Simulation summary

We ran scalar-relativistic ωB97M-V on a free pair of neutral cadmium and gold atoms (lowest electronic state found, relative to the separated-atom limit) (remark: not checked against measurements) and found that its V(r = 1.5 Å) is 37.14 eV, its V(r = 1.6 Å) is 23.79 eV, its V(r = 1.8 Å) is 9.157 eV, its V(r = 2 Å) is 2.882 eV, its V(r = 2.2 Å) is 0.317 eV and its V(r = 2.4 Å) is -0.606 eV. We ran PBEsol ΔSCF on r²SCAN+rVV10 geometries on a surface O atom (bonded to 4 La; 2.3 Å below the surface's top heavy atom) of fluorinated hexagonal La2O3(0001), with 15.0 F per nm² (remark: its lab check passed, but had no case like this; one of several forms of this termination; the surface is metastable, as it has a lower form; a little less sure, as it converged slowly) and found that its oxygen 1s ionisation energy referred to the vacuum level and calibrated against one measured line is 534.81 eV. We ran ωB97M(2) with measured sublimation enthalpies on the reaction Ru(dmbd)(CO)3(g) + 17 O3(g) → Ru(s) + 6 CO2(g) + 3 CO(g) + 17 O2(g) + 5 H2O(g) (dmbd: 2,3-dimethylbutadiene) (remark: the same calculation in ωB97M-V missed its lab check) and found that its 298 K reaction enthalpy is -65.99 eV. We ran optB88-vdW//rev-vdW-DF2 on TiI₃(ads) on TiSi₂(021) (C49 structure, Si termination, a < c < b) (remark: the same calculation in rev-vdW-DF2 missed its lab check on binding energies) and found that its free energy of adsorption with harmonic vibrational contributions at 200 °C and 10 Pa is -1.42 eV, its free energy of adsorption with harmonic vibrational contributions at 300 °C and 10 Pa is -1.13 eV and its free energy of adsorption with harmonic vibrational contributions at 400 °C and 10 Pa is -0.84 eV. When SF<sub>4</sub> on amorphous SiO<sub>2</sub> with 4.1 OH/nm² (undissociated, 0.69 molecules/nm²) is calculated with RPBE-D3//r²SCAN+rVV10 (remark: the same calculation in r2SCAN+rVV10 missed its lab check; one small patch, and a learned potential made the glass; the surface is metastable, as it has a lower form), the adsorption energy (negative if bound) is -0.49 eV. We ran HSE06 on a pair made of a Si antisite on the C site and a vacant C site in 4H-silicon carbide (4H polytype, charge -1, spin 1/2, on the quasi-cubic site of C and the quasi-cubic site of C, about C1 symmetry, nucleus: Si with 4 C at 1.87 to 1.89 Å, 3.17 Å from the atom with the most spin) (remark: the isotropic part lacks core polarization) and found that its Fermi-contact hyperfine coupling a for silicon-29 is -17.4 MHz and its ²⁹Si anisotropic hyperfine parameter b (with A∥ = a + 2b) is -0.43 MHz. We ran r²SCAN with semicore states on an O atom (bonded to 4 In at 2.11 to 2.39 Å) in amorphous mixed oxide of indium, gallium and zinc in the atomic proportions 2:2:1 (no defects, quench #3) (remark: such values missed their lab check; a learned potential made the glass) and found that its ¹⁷O QCC (C_Q) is -2.11 MHz. When the gas-phase reaction Hf(CH3O)(MeCp)2(CH3) + Si(OH)(NH2)3 → Hf(OSi(NH2)3)(CH3O)(MeCp)2 + CH4 (second reactant: a molecular model of a silanol on nitride; surface modeled: silicon nitride) is calculated with ωB97X-D3(BJ), the Hf-O bond length in the first product (bond formed by the reaction) is 1.98 Å, the Hf-O Mayer BO (bond formed, product 1) is 0.93, the q<sub>Hirshfeld</sub>(Hf) in product 1 is 0.63 e, the r_H–C (new bond in product 2) is 1.10 Å and the Mayer bond order of the new H-C bond in the second product is 1.00.